First-principles data

We ran r2SCAN on r2SCAN+rVV10 geometries on a surface Mo atom (bonded to 10 Mo, and to 2 N of the adsorbate; level with the adsorbate-free surface's top heavy atom; one of 2 alike) beside intact adsorbed N2 on bare Mo(110) (coverage 0.89 per nm²) and found that its ground-state partial charge on Mo from Bader analysis is 0.32 e and its Bader charge on Mo in the core-hole state, including the charge of the hole is -0.11 e.